## YMnAlS4 (space group No. 74), neutral vacant yttrium site (Va_Y), 28-atom host supercell
PBEsol+DMFT results
remark: not the ground state
largest persistent d-electron local moment in the paramagnet: 4.071 μ_B
maximum equal-time d-shell moment: 4.173 μ_B

## NaAlSe2 (space group I-42d)
GGA-PBEsol results
B0: 29 GPa

## NiAs-type nickel polonide(10-10) slab, thickness t = 3.6 Å
HSE06 hybrid DFT results
remark: doubtful: it includes the strain energy of another functional's geometry
surface energy γ: 0.39 J/m²

## La2PbI2 (space group P-3m1), sheet, 3 layers
r2SCAN+rVV10 results
ionization energy: 4.54 eV

## Cs2CuAuCl6 (space group I4/mmm)
HSE06 hybrid DFT results
calculated smallest direct gap: 1.570 eV
hole effective mass (harmonic mean over directions): 0.611 m_e

## magnesium selenite (space group No. 62), sulfur-on-oxygen substitution (S_O) (site 2 of 2), 1 out of 24
HSE06 hybrid DFT results
calculated largest Eg near the Fermi energy: 4.846 eV
calculated energy gap between occupied and unoccupied states: 4.846 eV

## Pt4GeSi (space group P4/mmm), Sn substituting for Ge, 1 in 4
GGA-PBEsol results
D(E) averaged from about 0.4 eV below to about 0.4 eV above EF: 0.275 states/eV per atom

## Ca2NiTe4O10Cl2 (space group No. 2)
r2SCAN meta-GGA results
calculated largest Eg near the Fermi energy: 2.572 eV
calculated energy gap between occupied and unoccupied states: 2.572 eV

## monoclinic Pt3Si(110) slab, thickness t = 13.6 Å
PET-OMat-S (machine-learned potential) results
surface energy γ: 1.26 J/m²

## Al5As2P2Sb (space group No. 44)
DFT-LDA results
remark: doubtful: it includes the strain energy of another functional's geometry
mixing energy relative to Al5As4Sb and Al5P4Sb in the Imm2 structure: 2.493 meV atom⁻¹

## RuCuAl4, (100)-oriented slab, about 12 Å thick, with indium in place of the outermost aluminum
TM results
work function Φ: 4.06 eV

## MgHgS2 (space group No. 1)
HSE06 hybrid DFT results
calculated largest Eg near the Fermi energy: 2.046 eV
calculated energy gap between occupied and unoccupied states: 2.046 eV

## gallium monophosphide(001) slab (space group No. 136), thickness t = 7.7 Å
r2SCAN meta-GGA results
surface energy γ: 0.80 J/m²
measured: GaP (F-43m): surface energy 1.5 J/m² (single crystal, (110) face, indentation bend fracture)

## SnGeSi14 (space group No. 1), neutral vacant silicon site (Va_Si) (site 11 of 14), pure-element reservoirs, 48-atom supercell
MACE-MPA-0 (machine-learned potential) results
defect formation enthalpy ΔHf: 2.71 eV

## BaFeRhAs2(100) slab (space group No. 119), thickness t = 4.0 Å
r2SCAN meta-GGA results
remark: doubtful
D(E) averaged from about 0.2 eV below to about 0.2 eV above EF: 0.600 states/eV per atom
electron spin polarization in an energy window around EF: -33.10 %

## Ba4Na4SeS3F4 (space group No. 107)
r2SCAN meta-GGA results
E_f: -2.65 eV per atom

## LuBiO3 (space group R3c), (11-20) surface, 5.9 Å film
r2SCAN+D4 results
electron affinity: 1.78 eV

## Hg3Zn2Te5(010) slab (space group No. 44), thickness t = 11.2 Å
Stillinger-Weber (force field) results
surface energy γ: 0.44 J/m²

## Hf4NiGe4 (space group No. 12)
PET-OMat-S (machine-learned potential) results
atomic volume: 17.4 Å3/atom

## TiSnS3Se(110) slab (space group No. 44), thickness t = 15.1 Å
r2SCAN meta-GGA results
surface energy γ: 0.29 J/m²

## Mo5RuAgAl (space group No. 25)
GGA-PBEsol results
remark: doubtful: the average over energy may be far from the value at the Fermi level itself, and can even change the other way
D(E) averaged from about 0.4 eV below to about 0.4 eV above EF: 0.622 states/eV per atom

## Ga2AlN3 (space group Cc), Mn substituting for Al, 1 in 6
WC results
total magnetic moment per cell: 4 μ_B
maximum local spin moment: 3.583 μ_B

## MnRh2In (space group No. 123), neutral rhodium-on-indium antisite defect (Rh_In), -1% biaxial strain in the (001) plane, 32-atom supercell
PBEsol+DMFT results
largest persistent d-electron local moment in the paramagnet: 3.848 μ_B
maximum equal-time d-shell moment: 3.973 μ_B

## SnGeSi2Se8 (space group No. 5), neutral vacant tin site (Va_Sn), 48-atom host supercell
optB88-vdW results
total magnetic moment per cell: 2 μ_B
maximum local spin moment: 0.374 μ_B

## ω-tungsten diboride, aluminum-on-boron substitution (Al_B) (site 2 of 3), 1 out of 32
r2SCAN meta-GGA results
lattice parameter a: 3.044 Å
c-axis lattice parameter: 14.01 Å
average of the 3 shortest interatomic distances from the doping site: 1.915 Å
lattice volume change on a per-atom basis: 2.566 %

## Pd4Au3Sn2(001) slab (space group No. 12), thickness t = 8.4 Å
GGA-PBEsol results
work function Φ: 5.00 eV

## Mg2CdZn2Te5 (space group I-4m2)
r2SCAN meta-GGA results
atomic volume: 31.9 Å3/atom

## Al5PSb4 (space group R3m), (11-20) surface, 6.4 Å film
HSE06 hybrid DFT results
ionization energy: 5.45 eV

## Fe2CoPt3 (space group No. 123), palladium-on-platinum substitution (Pd_Pt) (site 3 of 4), 8.33% Pd-doped
r2SCAN meta-GGA results
D(E) averaged from about 0.4 eV below to about 0.4 eV above EF: 0.663 states/eV per atom
electron spin polarization in an energy window around EF: -54.90 %
total magnetic moment per cell: 37.31 μ_B
maximum local spin moment: 3.179 μ_B

## Cd3ZnSn2O8 (space group No. 44), gallium-on-tin substitution (Ga_Sn), 1 out of 4
WC results
remark: doubtful: the run may have ended in a false, metastable or unconverged electronic or spin state
total magnetic moment per cell: 0.004 μ_B
maximum local spin moment: 0.001 μ_B

## LaSe2 (space group P21/c), (001) surface, 4.2 Å film
r2SCAN meta-GGA results
calculated smallest direct gap: 2.361 eV

## Ta2W2C3Si(010) slab (space group No. 12), thickness t = 6.1 Å
HSE06 hybrid DFT results
D(E) averaged from about 0.2 eV below to about 0.2 eV above EF: 0.303 states/eV per atom